Relaxed structures from a DFT study of Mo on Si's site at the C core of the basal 90° Shockley partial in SiC (P63mc)

They can include metastable forms and reference structures, such as a clean host or a free molecule. Learned potentials proposed many of the starting structures, and made any amorphous part.

The defect in the dipole's cell (C448MoSi447, charge -2), relaxed in r2SCAN:
896
Lattice="19.5527 -20.1928 -1.5565 17.7566 20.1928 1.5522 0 0 12.3107" pbc="T T T"
Si 8.839 -2.479 -0.065
C 17.581 -17.965 -0.012
Si 19.377 -17.346 -0.006
C 19.459 -15.451 -0.008
Si 15.943 -14.794 -0.01
Si 21.253 -14.831 -0.008
C 15.972 -12.903 -0.011
C 21.287 -12.925 -0.011
Si 14.208 -12.271 -0.011
Si 19.517 -12.29 -0.01
Si 24.859 -12.316 -0.016
C 14.203 -10.398 -0.014
C 19.521 -10.397 -0.012
C 24.867 -10.399 -0.013
Si 12.427 -9.783 -0.014
Si 17.742 -9.764 -0.012
Si 23.086 -9.759 -0.012
Si 28.434 -9.761 -0.014
C 12.406 -7.91 -0.019
C 17.718 -7.871 -0.014
C 23.075 -7.846 -0.011
C 28.441 -7.83 -0.008
Si 8.88 -7.348 -0.03
Si 14.162 -7.268 -0.017
Si 19.487 -7.241 -0.013
Si 24.857 -7.201 -0.009
Si 30.233 -7.205 -0.016
C 8.877 -5.501 -0.048
C 14.117 -5.393 -0.019
C 19.433 -5.351 -0.014
C 24.827 -5.287 -0.005
C 30.257 -5.287 -0.02
Si 5.401 -4.825 -0.008
Si 10.626 -4.839 -0.032
Si 15.86 -4.737 -0.017
Si 21.197 -4.708 -0.014
Si 32.078 -4.689 -0.01
Si 26.616 -4.62 0.03
C 5.477 -2.952 0.005
C 10.6 -2.986 -0.037
C 15.757 -2.85 -0.015
C 21.084 -2.812 -0.017
C 32.159 -2.783 -0.015
Si 3.787 -2.243 0.024
Si 13.957 -2.232 -0.023
Si 19.261 -2.197 -0.015
Si 24.64 -2.118 0.008
Si 30.373 -2.107 -0.028
C 13.755 -0.352 -0.004
C 19.059 -0.313 -0.013
C 36.007 -0.305 -0.003
C 26.562 -2.685 0.09
C 4.041 -0.36 0.087
Si 5.977 0.213 0.087
Si 27.171 0.535 0.369
Si 9.318 0.22 1.382
Si 25.081 0.532 1.399
C 20.233 -17.982 1.537
C 22.126 -15.471 1.534
C 16.81 -15.432 1.529
Si 23.932 -14.862 1.526
Si 18.591 -14.81 1.53
C 13.328 -12.882 1.528
C 18.625 -12.913 1.528
C 23.958 -12.944 1.525
Si 16.859 -12.28 1.527
Si 22.184 -12.301 1.528
C 11.549 -10.41 1.526
C 16.859 -10.396 1.525
C 22.192 -10.397 1.527
C 27.541 -10.407 1.525
Si 9.772 -9.807 1.525
Si 15.083 -9.77 1.525
Si 20.41 -9.764 1.527
Si 25.762 -9.758 1.526
C 9.761 -7.946 1.516
C 15.058 -7.887 1.521
C 20.39 -7.863 1.526
C 25.761 -7.833 1.529
Si 11.519 -7.308 1.52
Si 16.819 -7.251 1.523
Si 22.165 -7.228 1.527
Si 27.548 -7.189 1.535
C 6.233 -5.493 1.532
C 11.492 -5.445 1.517
C 16.765 -5.367 1.522
C 22.117 -5.332 1.527
C 27.554 -5.268 1.546
Si 8.004 -4.929 1.501
Si 13.224 -4.767 1.518
Si 18.519 -4.724 1.524
Si 23.889 -4.678 1.531
Si 29.382 -4.656 1.533
C 8.017 -3.119 1.467
C 13.14 -2.88 1.522
C 18.406 -2.832 1.523
C 23.775 -2.783 1.532
C 29.452 -2.759 1.533
Si 11.356 -2.277 1.503
Si 16.595 -2.211 1.524
Si 21.936 -2.177 1.526
Si 33.114 -2.173 1.529
C 11.12 -0.391 1.538
C 16.386 -0.326 1.538
C 21.696 -0.295 1.523
C 33.357 -0.28 1.502
Si 14.548 0.288 1.545
Si 19.894 0.327 1.529
Si 35.161 0.335 1.526
Si 29.926 0.395 1.524
C 8.966 2.109 1.471
C 14.387 2.185 1.536
C 19.73 2.219 1.533
C 24.915 2.383 1.548
Si 5.202 2.776 1.543
Si 10.755 2.764 1.509
Si 16.153 2.821 1.534
Si 21.471 2.862 1.534
Si 31.861 2.895 1.545
C 5.26 4.688 1.541
C 10.696 4.671 1.53
C 16.075 4.715 1.537
C 21.401 4.745 1.542
C 31.924 4.78 1.544
Si 7.071 5.303 1.516
Si 12.475 5.32 1.532
Si 17.841 5.353 1.538
Si 23.15 5.399 1.549
Si 28.429 5.458 1.548
C 7.083 7.232 1.533
C 12.451 7.235 1.537
C 17.803 7.249 1.542
C 23.121 7.276 1.547
C 28.429 7.321 1.543
Si 10.659 7.857 1.537
Si 16.017 7.871 1.541
Si 21.343 7.881 1.544
Si 26.653 7.914 1.549
C 10.66 9.778 1.543
C 16.008 9.766 1.544
C 21.327 9.756 1.543
C 26.644 9.771 1.541
Si 14.231 10.405 1.545
Si 19.557 10.392 1.544
Si 24.867 10.379 1.542
C 24.863 12.242 1.541
C 14.25 12.312 1.548
C 19.566 12.28 1.547
Si 16.038 12.93 1.548
Si 21.342 12.891 1.546
C 2.875 -2.882 1.553
Si 6.351 -2.38 1.559
Si 27.66 -2.094 1.606
C 1.334 -0.321 1.558
Si 3.152 0.291 1.571
C 3.36 2.186 1.556
C 30.085 2.288 1.558
Si 26.666 2.989 1.6
C 26.669 4.843 1.573
C 16.091 14.823 1.552
C 21.379 14.767 1.551
Si 17.889 15.448 1.553
C 17.997 17.342 1.56
Si 16.254 17.993 1.555
C 28.155 -0.24 1.737
C 6.727 -0.549 1.8
C 8.238 -0.552 2.619
C 8.875 -5.509 3.048
Si 10.605 -4.825 3.047
C 10.558 -2.934 3.049
Si 8.78 -2.376 2.956
Si 24.682 -2.122 3.04
C 24.414 -0.24 2.996
C 30.818 -0.249 3.015
Si 22.557 0.357 3.041
Si 7.943 2.722 3
C 7.958 4.648 3.043
C 17.576 -17.964 3.068
Si 19.373 -17.344 3.073
C 19.457 -15.449 3.07
Si 15.954 -14.781 3.068
Si 21.25 -14.829 3.071
C 15.979 -12.896 3.068
C 21.286 -12.923 3.067
Si 14.21 -12.273 3.068
Si 19.515 -12.29 3.068
Si 24.86 -12.318 3.063
C 14.206 -10.401 3.065
C 19.52 -10.397 3.066
C 24.868 -10.401 3.065
Si 12.43 -9.788 3.062
Si 17.741 -9.765 3.065
Si 23.086 -9.76 3.066
Si 28.434 -9.761 3.066
C 12.412 -7.92 3.055
C 17.717 -7.873 3.063
C 23.075 -7.847 3.066
C 28.441 -7.829 3.075
Si 8.881 -7.355 3.06
Si 14.166 -7.274 3.057
Si 19.485 -7.242 3.064
Si 24.857 -7.202 3.067
Si 30.233 -7.205 3.076
C 14.123 -5.399 3.054
C 19.431 -5.352 3.063
C 24.83 -5.291 3.067
C 30.259 -5.287 3.084
Si 5.397 -4.832 3.079
Si 15.863 -4.74 3.06
Si 21.195 -4.71 3.065
Si 32.085 -4.696 3.075
Si 26.62 -4.622 3.074
C 5.469 -2.959 3.101
C 15.759 -2.849 3.062
C 21.078 -2.817 3.063
C 32.178 -2.801 3.08
C 26.571 -2.689 3.077
Si 3.77 -2.256 3.095
Si 13.96 -2.239 3.063
Si 19.257 -2.199 3.062
Si 30.411 -2.111 3.07
C 3.955 -0.358 3.122
C 13.693 -0.359 3.111
C 19.048 -0.315 3.059
C 35.992 -0.303 3.078
Si 11.81 0.226 3.14
Si 0.499 0.318 3.097
Si 17.243 0.312 3.064
Si 32.563 0.361 3.053
C 6.069 2.123 3.082
C 11.666 2.129 3.078
C 17.077 2.206 3.068
C 22.36 2.243 3.075
C 32.712 2.256 3.077
C 27.53 2.376 3.147
Si 2.497 2.822 3.096
Si 13.454 2.784 3.076
Si 18.828 2.841 3.069
Si 24.074 2.926 3.097
Si 34.49 2.87 3.078
Si 29.28 2.999 3.093
C 13.383 4.687 3.074
C 18.747 4.729 3.076
C 24.035 4.796 3.099
C 29.304 4.85 3.083
Si 9.763 5.279 3.065
Si 15.16 5.335 3.076
Si 20.504 5.37 3.079
Si 25.786 5.441 3.106
Si 31.074 5.438 3.082
C 9.763 7.213 3.075
C 15.127 7.241 3.079
C 20.466 7.257 3.082
C 25.772 7.306 3.091
Si 7.981 7.861 3.074
Si 13.336 7.862 3.079
Si 18.686 7.875 3.08
Si 23.996 7.898 3.086
Si 29.312 7.92 3.082
C 13.334 9.771 3.083
C 18.672 9.761 3.083
C 23.982 9.761 3.082
Si 11.554 10.421 3.082
Si 16.899 10.398 3.083
Si 22.208 10.38 3.083
C 11.567 12.346 3.086
C 16.915 12.296 3.086
C 22.206 12.253 3.085
Si 23.979 12.848 3.082
Si 18.696 12.915 3.087
Si 13.365 12.953 3.085
C 18.746 14.802 3.092
C 13.407 14.853 3.087
Si 20.533 15.421 3.092
Si 15.219 15.467 3.09
C 15.322 17.365 3.091
Si 18.906 17.976 3.101
Si 5.754 0.226 3.166
Si 27.877 0.563 3.443
Si 8.297 0.201 4.366
C 8.04 -3.025 4.539
Si 29.97 0.54 4.473
C 8.788 2.077 4.53
C 20.231 -17.98 4.612
C 22.125 -15.468 4.61
C 16.808 -15.434 4.608
Si 23.93 -14.859 4.607
Si 18.59 -14.812 4.61
C 13.326 -12.89 4.607
C 18.625 -12.914 4.608
C 23.958 -12.942 4.603
Si 16.86 -12.28 4.607
Si 22.184 -12.301 4.606
C 11.552 -10.413 4.603
C 16.859 -10.396 4.605
C 22.192 -10.397 4.605
C 27.54 -10.409 4.602
Si 9.774 -9.815 4.603
Si 15.083 -9.77 4.603
Si 20.41 -9.763 4.605
Si 25.762 -9.758 4.605
C 9.766 -7.959 4.594
C 15.058 -7.887 4.599
C 20.391 -7.861 4.603
C 25.76 -7.831 4.607
Si 11.523 -7.318 4.59
Si 16.819 -7.252 4.601
Si 22.168 -7.225 4.605
Si 27.543 -7.18 4.613
C 6.248 -5.48 4.609
C 11.5 -5.457 4.58
C 16.766 -5.368 4.6
C 22.123 -5.327 4.604
C 27.532 -5.244 4.625
Si 8.012 -4.88 4.578
Si 13.238 -4.789 4.596
Si 18.52 -4.725 4.602
Si 23.901 -4.671 4.604
Si 29.336 -4.605 4.609
C 2.871 -2.875 4.632
C 13.172 -2.911 4.598
C 18.408 -2.833 4.601
C 23.809 -2.768 4.594
C 29.334 -2.63 4.605
Si 11.397 -2.358 4.615
Si 6.357 -2.311 4.634
Si 16.603 -2.214 4.6
Si 21.948 -2.175 4.595
Si 33.124 -2.174 4.611
C 1.343 -0.321 4.645
C 16.41 -0.328 4.602
C 21.699 -0.295 4.57
C 33.356 -0.282 4.608
Si 14.593 0.29 4.61
Si 19.897 0.326 4.587
Si 35.156 0.336 4.62
Si 25.121 0.384 4.596
C 3.367 2.183 4.643
C 14.406 2.185 4.605
C 19.728 2.218 4.605
C 24.962 2.281 4.629
C 30.143 2.39 4.621
Si 10.682 2.68 4.597
Si 5.209 2.771 4.642
Si 16.165 2.825 4.607
Si 21.466 2.862 4.61
Si 31.895 2.937 4.618
C 10.658 4.622 4.609
C 5.261 4.683 4.625
C 16.079 4.716 4.612
C 21.399 4.747 4.617
C 26.667 4.83 4.649
C 31.944 4.809 4.62
Si 7.07 5.29 4.601
Si 12.454 5.295 4.611
Si 17.844 5.355 4.615
Si 23.144 5.412 4.625
Si 28.43 5.447 4.631
C 7.084 7.223 4.611
C 12.44 7.22 4.615
C 17.804 7.25 4.618
C 23.117 7.284 4.624
C 28.429 7.313 4.623
Si 10.655 7.855 4.614
Si 16.017 7.87 4.617
Si 21.341 7.884 4.622
Si 26.654 7.911 4.627
C 10.659 9.777 4.619
C 16.008 9.766 4.62
C 21.326 9.758 4.622
C 26.645 9.768 4.618
Si 14.23 10.406 4.62
Si 19.556 10.392 4.622
Si 24.867 10.375 4.621
C 24.863 12.239 4.619
C 14.249 12.313 4.624
C 19.565 12.279 4.625
Si 16.038 12.93 4.625
Si 21.341 12.889 4.625
C 16.089 14.824 4.628
C 21.376 14.765 4.631
Si 17.886 15.449 4.63
C 17.992 17.345 4.637
Si 16.247 17.994 4.633
Si 27.379 -2.066 4.672
C 6.547 -0.414 4.728
Si 3.168 0.29 4.675
Si 26.672 2.971 4.674
C 11.014 -0.529 4.801
C 26.895 -0.234 4.797
C 9.479 -0.561 5.53
Si 8.96 -2.389 6.007
C 17.58 -17.965 6.145
C 19.459 -15.451 6.149
Si 15.944 -14.795 6.146
C 15.972 -12.904 6.145
C 21.287 -12.924 6.146
Si 14.209 -12.272 6.144
Si 19.517 -12.29 6.146
Si 24.86 -12.318 6.142
C 14.205 -10.4 6.142
C 19.521 -10.397 6.144
C 24.867 -10.401 6.144
Si 12.429 -9.787 6.142
Si 17.742 -9.764 6.143
Si 23.086 -9.76 6.144
Si 28.434 -9.762 6.142
C 12.409 -7.916 6.136
C 17.718 -7.872 6.141
C 23.075 -7.847 6.144
C 28.441 -7.829 6.147
Si 8.881 -7.36 6.128
Si 14.166 -7.275 6.14
Si 19.487 -7.241 6.142
Si 24.857 -7.201 6.146
Si 30.233 -7.205 6.139
C 8.886 -5.518 6.106
C 14.124 -5.401 6.139
C 19.433 -5.352 6.14
C 24.827 -5.287 6.15
C 30.257 -5.287 6.135
Si 10.637 -4.883 6.138
Si 5.398 -4.826 6.145
Si 15.867 -4.743 6.14
Si 21.198 -4.708 6.141
Si 32.078 -4.689 6.145
C 10.648 -3.055 6.141
C 5.465 -2.951 6.148
C 15.772 -2.854 6.141
C 21.086 -2.813 6.136
C 32.159 -2.783 6.141
Si 13.982 -2.245 6.142
Si 19.265 -2.198 6.138
Si 30.373 -2.107 6.127
C 13.796 -0.358 6.15
C 19.07 -0.313 6.135
C 24.235 -0.264 6.099
C 30.64 -0.216 6.08
Si 17.258 0.312 6.14
Si 22.491 0.347 6.122
Si 32.496 0.372 6.126
C 11.699 2.128 6.126
C 17.081 2.206 6.145
C 22.35 2.242 6.146
Si 7.959 2.712 6.121
Si 13.471 2.797 6.138
Si 18.831 2.84 6.147
C 7.964 4.644 6.139
C 13.39 4.694 6.147
Si 9.765 5.281 6.147
Si 19.377 -17.346 6.152
Si 21.253 -14.83 6.151
Si 26.616 -4.62 6.185
C 26.562 -2.685 6.245
Si 3.774 -2.247 6.176
Si 24.64 -2.118 6.163
C 4.021 -0.356 6.232
C 36.001 -0.305 6.152
Si 11.989 0.231 6.188
Si 0.492 0.319 6.172
C 6.097 2.131 6.199
C 32.7 2.257 6.157
C 27.518 2.351 6.226
Si 2.494 2.826 6.177
Si 24.068 2.93 6.151
Si 29.271 2.946 6.176
Si 34.485 2.867 6.161
C 18.749 4.728 6.153
C 24.032 4.798 6.157
C 29.297 4.819 6.169
Si 15.165 5.34 6.15
Si 20.505 5.369 6.157
Si 25.786 5.439 6.18
Si 31.067 5.426 6.16
C 9.764 7.215 6.152
C 15.129 7.244 6.155
C 20.467 7.257 6.16
C 25.772 7.304 6.168
Si 7.982 7.859 6.153
Si 13.337 7.861 6.153
Si 18.686 7.876 6.158
Si 23.995 7.897 6.164
Si 29.314 7.92 6.16
C 13.336 9.769 6.157
C 18.672 9.761 6.16
C 23.983 9.759 6.16
Si 11.556 10.416 6.159
Si 16.898 10.399 6.16
Si 22.21 10.382 6.161
C 11.573 12.335 6.163
C 16.914 12.296 6.163
C 22.212 12.258 6.162
Si 13.367 12.95 6.164
Si 18.696 12.915 6.165
Si 23.987 12.855 6.159
C 13.413 14.849 6.169
C 18.743 14.803 6.169
Si 20.53 15.423 6.171
Si 15.221 15.466 6.168
C 15.327 17.363 6.172
Si 18.902 17.976 6.181
Si 5.898 0.225 6.307
Si 27.171 0.535 6.524
Si 9.413 0.183 7.377
C 8.053 -3.055 7.541
Si 8.019 -4.887 7.625
Si 25.08 0.531 7.555
C 8.987 2.091 7.588
C 20.234 -17.983 7.694
C 22.127 -15.471 7.691
C 16.809 -15.432 7.685
Si 23.935 -14.863 7.688
Si 18.591 -14.81 7.686
C 13.329 -12.882 7.684
C 18.625 -12.913 7.684
C 23.959 -12.944 7.683
Si 16.86 -12.28 7.683
Si 22.185 -12.302 7.684
C 11.55 -10.411 7.683
C 16.86 -10.397 7.681
C 22.192 -10.397 7.683
C 27.542 -10.406 7.68
Si 9.773 -9.809 7.682
Si 15.083 -9.771 7.682
Si 20.41 -9.764 7.683
Si 25.763 -9.758 7.682
C 9.763 -7.95 7.673
C 15.059 -7.889 7.679
C 20.39 -7.863 7.682
C 25.761 -7.832 7.684
Si 11.525 -7.319 7.682
Si 16.82 -7.252 7.68
Si 22.166 -7.228 7.683
Si 27.548 -7.189 7.69
C 6.246 -5.478 7.678
C 11.504 -5.465 7.682
C 16.769 -5.369 7.679
C 22.117 -5.333 7.682
C 27.554 -5.268 7.701
Si 13.233 -4.776 7.678
Si 18.522 -4.725 7.68
Si 23.889 -4.678 7.686
Si 29.382 -4.656 7.688
C 2.87 -2.883 7.703
C 13.168 -2.891 7.681
C 18.415 -2.834 7.678
C 23.775 -2.784 7.687
C 29.452 -2.758 7.689
Si 6.356 -2.377 7.687
Si 11.394 -2.298 7.673
Si 16.61 -2.213 7.681
Si 21.936 -2.177 7.682
Si 33.114 -2.173 7.685
C 11.19 -0.411 7.71
C 1.325 -0.321 7.709
C 16.428 -0.327 7.679
C 21.696 -0.295 7.678
C 33.356 -0.28 7.658
Si 3.14 0.292 7.733
Si 14.617 0.293 7.691
Si 19.896 0.326 7.684
Si 35.16 0.335 7.683
Si 29.926 0.394 7.68
C 3.358 2.188 7.715
C 14.406 2.19 7.679
C 19.73 2.219 7.688
C 30.085 2.288 7.714
C 24.914 2.383 7.704
Si 5.202 2.782 7.722
Si 10.768 2.762 7.668
Si 16.165 2.827 7.684
Si 21.472 2.861 7.689
Si 31.861 2.894 7.7
C 5.259 4.692 7.702
C 10.7 4.672 7.68
C 16.081 4.719 7.689
C 21.401 4.745 7.697
C 26.669 4.843 7.728
C 31.924 4.78 7.699
Si 7.073 5.294 7.683
Si 12.478 5.322 7.689
Si 17.845 5.356 7.691
Si 23.15 5.399 7.705
Si 28.43 5.457 7.704
C 7.085 7.227 7.69
C 12.452 7.237 7.694
C 17.805 7.251 7.695
C 23.121 7.276 7.703
C 28.429 7.32 7.698
Si 10.659 7.857 7.693
Si 16.018 7.872 7.694
Si 21.344 7.882 7.699
Si 26.653 7.911 7.705
C 10.661 9.778 7.697
C 16.009 9.767 7.697
C 21.328 9.757 7.699
C 26.644 9.768 7.697
Si 14.231 10.406 7.697
Si 19.557 10.392 7.699
Si 24.867 10.376 7.698
C 24.864 12.238 7.696
C 14.249 12.312 7.702
C 19.566 12.28 7.702
Si 16.038 12.93 7.703
Si 21.342 12.891 7.702
C 16.089 14.823 7.707
C 21.377 14.767 7.705
Si 17.886 15.447 7.709
C 17.991 17.342 7.716
Si 16.249 17.994 7.711
Si 27.659 -2.094 7.762
Si 26.665 2.989 7.756
C 6.711 -0.544 7.877
C 28.155 -0.24 7.893
C 8.221 -0.576 8.538
Si 8.81 -2.331 9.084
C 17.576 -17.965 9.224
Si 19.374 -17.345 9.229
C 19.457 -15.45 9.226
Si 15.954 -14.781 9.224
Si 21.251 -14.83 9.226
C 15.979 -12.896 9.223
C 21.286 -12.924 9.223
Si 14.21 -12.273 9.224
Si 19.516 -12.29 9.223
Si 24.864 -12.32 9.218
C 14.206 -10.401 9.222
C 19.521 -10.397 9.222
C 24.869 -10.402 9.221
Si 12.43 -9.788 9.221
Si 17.742 -9.765 9.221
Si 23.087 -9.761 9.222
Si 28.435 -9.76 9.221
C 12.414 -7.921 9.218
C 17.717 -7.873 9.22
C 23.075 -7.847 9.222
C 28.441 -7.828 9.23
Si 8.879 -7.341 9.207
Si 14.166 -7.271 9.217
Si 19.486 -7.242 9.221
Si 24.857 -7.202 9.223
Si 30.233 -7.205 9.231
C 8.873 -5.49 9.185
C 14.125 -5.397 9.215
C 19.432 -5.353 9.22
C 24.83 -5.29 9.222
C 30.259 -5.287 9.24
Si 5.398 -4.831 9.224
Si 10.609 -4.816 9.201
Si 15.866 -4.739 9.218
Si 21.195 -4.71 9.221
Si 32.085 -4.696 9.231
Si 26.619 -4.622 9.23
C 5.472 -2.97 9.227
C 10.567 -2.944 9.185
C 15.772 -2.851 9.219
C 21.079 -2.818 9.22
C 32.178 -2.801 9.236
C 26.57 -2.689 9.232
Si 3.777 -2.251 9.238
Si 13.978 -2.228 9.222
Si 19.26 -2.2 9.221
Si 24.681 -2.122 9.196
Si 30.411 -2.111 9.226
C 13.793 -0.348 9.216
C 19.052 -0.316 9.217
C 35.994 -0.303 9.235
C 24.412 -0.24 9.152
C 30.818 -0.249 9.171
Si 17.25 0.312 9.224
Si 22.555 0.357 9.198
Si 32.563 0.361 9.209
C 6.095 2.119 9.236
C 11.711 2.16 9.207
C 17.077 2.207 9.224
C 22.358 2.243 9.231
C 32.712 2.255 9.233
Si 7.985 2.676 9.182
Si 13.474 2.804 9.222
Si 18.827 2.842 9.225
Si 34.489 2.87 9.235
Si 29.28 2.999 9.248
C 7.98 4.634 9.198
C 13.401 4.705 9.226
C 18.748 4.729 9.23
C 29.303 4.85 9.238
Si 9.778 5.284 9.224
Si 15.17 5.345 9.229
Si 20.504 5.37 9.234
Si 31.074 5.437 9.238
C 9.768 7.22 9.229
C 15.134 7.249 9.233
C 20.467 7.258 9.237
C 25.772 7.305 9.248
Si 7.986 7.86 9.23
Si 13.343 7.87 9.233
Si 18.686 7.876 9.235
Si 23.995 7.898 9.242
Si 29.313 7.92 9.238
C 13.336 9.777 9.236
C 18.672 9.762 9.238
C 23.983 9.761 9.238
Si 11.555 10.422 9.236
Si 16.899 10.399 9.238
Si 22.209 10.383 9.238
C 11.567 12.348 9.24
C 16.915 12.296 9.241
C 22.211 12.258 9.239
Si 18.696 12.915 9.242
Si 23.986 12.858 9.234
Si 13.365 12.953 9.24
C 18.744 14.801 9.246
C 13.407 14.853 9.242
Si 20.531 15.421 9.247
Si 15.218 15.467 9.246
C 15.321 17.365 9.248
C 3.957 -0.362 9.254
Si 5.796 0.218 9.31
Si 0.503 0.316 9.256
Si 11.941 0.257 9.258
C 27.53 2.376 9.303
Si 2.501 2.819 9.258
Si 24.073 2.926 9.253
C 24.035 4.796 9.255
Si 25.786 5.441 9.262
Si 18.902 17.976 9.256
Si 27.877 0.563 9.598
Mo 8.725 0.071 10.582
Si 29.97 0.54 10.628
C 9.762 -7.947 10.745
Si 11.521 -7.306 10.747
C 11.494 -5.444 10.737
Si 8.006 -4.87 10.716
Si 13.227 -4.763 10.748
C 8.028 -3.017 10.673
C 13.146 -2.889 10.747
Si 11.356 -2.243 10.729
C 11.163 -0.406 10.732
C 21.696 -0.295 10.728
Si 19.893 0.326 10.748
C 8.929 2.179 10.715
Si 10.736 2.739 10.737
C 20.235 -17.982 10.766
C 22.127 -15.47 10.763
C 16.807 -15.434 10.763
Si 23.934 -14.863 10.756
Si 18.59 -14.812 10.765
C 13.325 -12.888 10.763
C 18.625 -12.914 10.763
C 23.959 -12.944 10.756
Si 16.859 -12.279 10.763
Si 22.186 -12.302 10.76
C 11.55 -10.41 10.759
C 16.859 -10.396 10.761
C 22.192 -10.397 10.76
C 27.541 -10.407 10.757
Si 9.773 -9.807 10.757
Si 15.083 -9.768 10.759
Si 20.411 -9.763 10.76
Si 25.762 -9.757 10.76
C 15.058 -7.886 10.757
C 20.391 -7.861 10.759
C 25.76 -7.83 10.763
Si 16.819 -7.251 10.758
Si 22.168 -7.225 10.76
Si 27.543 -7.18 10.769
C 6.244 -5.478 10.76
C 16.766 -5.368 10.758
C 22.123 -5.327 10.76
C 27.532 -5.243 10.78
Si 18.519 -4.724 10.759
Si 23.901 -4.671 10.759
Si 29.336 -4.605 10.765
C 2.883 -2.876 10.785
C 18.409 -2.833 10.759
C 23.808 -2.768 10.75
C 29.334 -2.63 10.761
Si 6.337 -2.3 10.765
Si 16.603 -2.212 10.76
Si 21.947 -2.175 10.752
Si 33.125 -2.174 10.767
Si 27.379 -2.066 10.828
C 6.497 -0.461 10.81
C 1.356 -0.322 10.8
C 16.413 -0.327 10.765
C 33.357 -0.282 10.764
Si 3.198 0.28 10.825
Si 14.591 0.292 10.766
Si 35.159 0.336 10.776
Si 25.12 0.384 10.752
C 3.38 2.177 10.796
C 14.405 2.191 10.763
C 19.724 2.218 10.763
C 24.961 2.281 10.785
C 30.143 2.39 10.777
Si 5.231 2.756 10.791
Si 16.163 2.826 10.765
Si 21.464 2.862 10.767
Si 31.895 2.937 10.774
Si 26.672 2.971 10.83
C 5.272 4.676 10.779
C 10.704 4.676 10.761
C 16.082 4.719 10.768
C 21.398 4.747 10.773
C 26.666 4.83 10.804
C 31.943 4.809 10.775
Si 7.085 5.278 10.755
Si 12.476 5.324 10.765
Si 17.845 5.356 10.771
Si 23.143 5.412 10.781
Si 28.429 5.447 10.787
C 7.089 7.22 10.765
C 12.456 7.241 10.77
C 17.806 7.251 10.774
C 23.117 7.284 10.78
C 28.429 7.314 10.779
Si 10.663 7.859 10.769
Si 16.02 7.874 10.773
Si 21.341 7.885 10.777
Si 26.653 7.912 10.783
C 10.661 9.781 10.774
C 16.009 9.769 10.776
C 21.326 9.759 10.777
C 26.644 9.769 10.775
Si 14.231 10.408 10.776
Si 19.556 10.392 10.777
Si 24.868 10.38 10.776
C 24.864 12.244 10.773
C 14.249 12.315 10.779
C 19.565 12.279 10.78
Si 16.038 12.931 10.78
Si 21.341 12.89 10.779
C 16.09 14.824 10.784
C 21.376 14.764 10.782
Si 17.888 15.449 10.786
C 17.995 17.345 10.794
Si 16.249 17.994 10.79
C 26.895 -0.234 10.952
C 8.807 -0.694 12.231
C 30.64 -0.216 12.235
C 24.235 -0.264 12.255
Si 0.503 0.317 12.325
Si 11.91 0.257 12.257
Si 17.24 0.312 12.306
Si 22.491 0.348 12.278
Si 32.496 0.372 12.281
C 6.124 2.122 12.342
C 11.697 2.16 12.287
C 17.073 2.206 12.306
C 22.35 2.243 12.301
C 32.7 2.257 12.312
Si 7.986 2.701 12.251
Si 2.5 2.822 12.325
Si 13.466 2.801 12.296
Si 18.826 2.839 12.306
Si 24.068 2.93 12.307
Si 29.271 2.947 12.331
Si 34.485 2.867 12.316
C 7.978 4.651 12.3
C 13.397 4.703 12.305
C 18.747 4.727 12.31
C 24.032 4.798 12.313
C 29.297 4.819 12.324
Si 9.777 5.29 12.295
Si 15.167 5.342 12.307
Si 20.504 5.369 12.313
Si 25.785 5.44 12.336
Si 31.067 5.426 12.316
C 9.769 7.223 12.307
C 15.133 7.246 12.311
C 20.466 7.256 12.315
C 25.772 7.305 12.324
Si 7.985 7.86 12.305
Si 13.343 7.868 12.31
Si 18.686 7.875 12.314
Si 23.995 7.898 12.319
Si 29.312 7.922 12.316
C 13.338 9.774 12.315
C 18.672 9.761 12.316
C 23.983 9.762 12.315
Si 11.557 10.417 12.315
Si 16.898 10.399 12.316
Si 22.21 10.383 12.316
C 11.573 12.336 12.319
C 16.915 12.297 12.319
C 22.211 12.259 12.317
Si 13.368 12.95 12.321
Si 18.697 12.916 12.32
Si 23.986 12.859 12.313
C 13.414 14.849 12.324
C 18.746 14.803 12.324
Si 20.536 15.425 12.325
Si 15.222 15.466 12.324
C 15.329 17.363 12.328
Si 18.913 17.977 12.336
C 27.518 2.351 12.381
